Simulation summary

a free-standing (011) film of 8 cation layers cut from polar orthorhombic (Pca21) ZrO2 (polar axis c, at -3% biaxial strain, with 1 × (OH⁻ added on the positive face and H⁺ added on the negative face) per 36 Å² cell) was studied in r²SCAN+rVV10 (remark: not checked against measurements; it may have no barrier to the lower form; only metastable), where its spacing between cation layers 1 and 2 (counted from the polarization's positive face) equals 1.477 Å, its spacing between cation layers 2 and 3 (counted from the polarization's positive face) equals 2.011 Å, its spacing between cation layers 3 and 4 (counted from the polarization's positive face) equals 1.800 Å, its spacing between cation layers 4 and 5 (counted from the polarization's positive face) equals 1.904 Å, its spacing between cation layers 5 and 6 (counted from the polarization's positive face) equals 1.835 Å and its spacing between cation layers 6 and 7 (counted from the polarization's positive face) equals 2.102 Å.
Within r²SCAN+rVV10, a free-standing HfO2 slab (parent phase: monoclinic P21/c, orientation: (110), cation layers: 8) (1×2 lateral cell, bare surfaces) (remark: not checked against measurements) is found to have a spacing between cation layers 1 and 2 (counted from the surface, mean of both faces) of 1.256 Å, a spacing between cation layers 2 and 3 (counted from the surface, mean of both faces) of 2.256 Å, a spacing between cation layers 3 and 4 (counted from the surface, mean of both faces) of 1.426 Å and a spacing between cation layers 4 and 5 (counted from the surface, mean of both faces) of 2.163 Å.
Within r²SCAN+rVV10, a free-standing (101) film of 5 cation layers cut from tetragonal (P42/nmc) Hf0.5Zr0.5O2 (indexed on a 3.6 × 3.6 × 5.2 Å cell, Hf and Zr in alternate planes, with 1 × (3 O replaced by 2 N) on each face per 45 Å² cell) (remark: not checked against measurements; it may have no barrier to the lower form; only metastable) is found to have a spacing between cation layers 1 and 2 (counted from the face with the higher vacuum level) of 2.934 Å, a spacing between cation layers 2 and 3 (counted from the face with the higher vacuum level) of 2.999 Å, a spacing between cation layers 3 and 4 (counted from the face with the higher vacuum level) of 2.979 Å and a spacing between cation layers 4 and 5 (counted from the face with the higher vacuum level) of 2.917 Å.